Calculated properties

TiSnS4 in P3m1 (-2% biaxial strain in the (0001) plane) was studied in rVV10, where its lowest optical phonon at the zone centre (negative if imaginary) equals 20.03 cm⁻¹.
Within DFT-PBEsol, TaHfCa2N4 in No. 10 is found to have a lowest optical phonon at the zone centre (negative if imaginary) of 112.0 cm⁻¹, an electron-phonon coupling constant λ of 0.486 and an electrons' mean free path at 300 K of 8.072 nm.
Within DFT-HSE06, PtRuHfMg in No. 216 is found to have a lowest optical phonon at the zone centre (negative if imaginary) of 154.7 cm⁻¹.
AlCdSiN3 in No. 4 (+3% biaxial strain in (100), no Poisson relaxation) was studied in SevenNet-0 (machine-learned potential), where its lowest optical phonon at the zone centre (negative if imaginary) equals 96.30 cm⁻¹.
Within PET-OMat-S (machine-learned potential), ordered BaIn0.5Ga1.5 in No. 8 is found to have a lowest optical phonon at the zone centre (negative if imaginary) of 62.13 cm⁻¹.
Within DFT-HSE06, Al2LuN3 in No. 44 is found to have a lowest optical phonon at the zone centre (negative if imaginary) of 161.6 cm⁻¹.
Within DFT-PBEsol, AlMn5 in No. 123 is found to have a lowest optical phonon at the zone centre (negative if imaginary) of 146.6 cm⁻¹.
Within DFT-PBEsol, AlIr2Sr2Si in No. 99 is found to have a lowest optical phonon at the zone centre (negative if imaginary) of 105.6 cm⁻¹.
Hg2Zn3S2Te3 in Imm2 (+2% uniaxial strain along [100], other dimensions held) was studied in PET-MAD-S 1.6 (machine-learned potential), where its lowest optical phonon at the zone centre (negative if imaginary) equals 14.64 cm⁻¹.
Ga2InSb3 in No. 119 (at 1 gigapascals) was studied in DFT-PBEsol, where its lowest optical phonon at the zone centre (negative if imaginary) equals 39.34 cm⁻¹, its mean lattice thermal conductivity at 300 K equals 11.42 W/(m K), its lattice thermal conductivity across the c axis at 300 K equals 12.44 W/(m K) and its mean lattice thermal conductivity at 300 K with a single isotope of each element equals 11.53 W/(m K).
Within DFT-PBEsol, Y4S in No. 166 is found to have a lowest optical phonon at the zone centre (negative if imaginary) of 47.09 cm⁻¹.
Cu4BaAs2 in No. 65 (ε_biax = +1.2% in the (100) plane) was studied in DFT-PBEsol, where its lowest optical phonon at the zone centre (negative if imaginary) equals 28.60 cm⁻¹.
Within DFT-r2SCAN, Nb2CuSb3 in No. 115 ([001] axis strained uniaxially by -0.75%) is found to have a lowest optical phonon at the zone centre (negative if imaginary) of 90.93 cm⁻¹.
Pd3Rb2Se4 in No. 69 was studied in DFT-r2SCAN, where its lowest optical phonon at the zone centre (negative if imaginary) equals 53.59 cm⁻¹.
Within MACE-MPA-0+D3(BJ) (machine-learned potential), Al2S3 in No. 12 (-3% biaxial strain in (001), no Poisson relaxation) is found to have a lowest optical phonon at the zone centre (negative if imaginary) of 50.57 cm⁻¹.
Zr2Te in No. 164 was studied in DFT (LDA), where its lowest optical phonon at the zone centre (negative if imaginary) equals 140.1 cm⁻¹.